When the (02-21) surface of Cu4SnP10 (space group R3m) (ending in half a plane of P over Cu3P and, on the other side, ending in half a plane of P over Sn, 3 P and CuP3) is calculated with r²SCAN, the mean E_surf is 0.93 J m⁻² and the half the trace of the mean surface stress tensor (tensile positive) is 1.2 N/m.
We ran r2SCAN with HSE06 band edges on F on S's site in InS (space group Pnnm) and found that its E(+/-) - E_VBM is 1.72 eV and its E_CBM - E(+/-) is 0.48 eV.
We ran r2SCAN+rVV10 with HSE06 band edges on Nb on Zr's site in ZrS2 (space group P63mc) (in the growth that favours it most) and found that its charge-state +1 formation energy (E_F at the VB maximum) is -0.30 eV, its charge-state 0 formation energy (E_F at the VB maximum) is 0.70 eV and its charge-state -1 formation energy (E_F at the VB maximum) is 2.27 eV.
We ran r2SCAN with HSE06 band edges on O vacancy in Lu6Ge4O17 (space group P2/c) (site 2e at 0 0.53 0.25, in the growth that favours it most) (remark: further charges may be stable) and found that its energy of defect formation with the Fermi level at the gap centre is 0.36 eV.
We ran r²SCAN on the (1 1 1) face of Ba2CaSeO6 (space group Fm-3m, no. 225) (a half layer of Ca termination above Ba) and found that its surface energy is 1.24 J m⁻².
We ran HSE06 on Be incorporated on the B sublattice (BeB) in BaAl2O(BO3)2 (space group R32, no. 155) (remark: further charges may be stable) and found that its acceptor ionization energy (0/-) is 1.12 eV and its E_CBM - E(0/-) is 5.27 eV.
We ran r2SCAN with HSE06 band edges on the S self-interstitial (S(i)) in HP2-silicon disulfide and found that its E(+/0) - E_VBM is 0.67 eV, its donor ionization energy (+/0) is 3.19 eV, its E(0/2-) - E_VBM is 3.48 eV and its E_CBM - E(0/2-) is 0.38 eV.
When the (0 0 1) face of C4H4BrCsN2O3 (space group P2_1/c, no. 14) (H termination above O, from the bulk band edges) is calculated with r2SCAN+rVV10, the ionization energy is 5.87 eV.